Hf1 O8 V3 [Pmmm, no. 47]
functional: PBE+U
magnetization M: 0.25 μ_B/atom